Computed values

Q: What does r2SCAN give for YSc2Ru [P4/mmm]?
A: The real part of the dielectric function at 633 nm is 0.47 and the imaginary part of the dielectric constant at a wavelength of 633 nm is 16.

Q: What does r2SCAN give for orthorhombic Sr2Zn2Si3 [Cmcm]?
A: The real part of the dielectric function at 633 nm is 12 and the imaginary part of the dielectric constant at a wavelength of 633 nm is 16.

Q: What does r2SCAN give for SrMg5Si3 [Cmcm]?
A: The real part of the dielectric function at 633 nm is 24 and the imaginary part of the dielectric constant at a wavelength of 633 nm is 22.

Q: What does r2SCAN give for rhombohedral Ba2Mg12Zn5 [R-3m]?
A: The real part of the dielectric function at 633 nm is -21 and the imaginary part of the dielectric constant at a wavelength of 633 nm is 21.

Q: What does r2SCAN give for Dy4MgRh [F-43m]?
A: The real part of the dielectric function at 633 nm is -0.29 and the imaginary part of the dielectric constant at a wavelength of 633 nm is 19.

Q: What does r2SCAN give for orthorhombic K3Na4Hg4 [Immm]?
A: The real part of the dielectric function at 633 nm is -9.6 and the imaginary part of the dielectric constant at a wavelength of 633 nm is 6.0.

Q: What does r2SCAN give for TaW5Mo2 [Pbam]?
A: The real part of the dielectric function at 633 nm is -1.8 and the imaginary part of the dielectric constant at a wavelength of 633 nm is 23.

Q: What does r2SCAN+rVV10 give for monoclinic La4Y3S8 [C2/m]?
A: The real part of the dielectric function at 633 nm is -0.61 and the imaginary part of the dielectric constant at a wavelength of 633 nm is 1.4.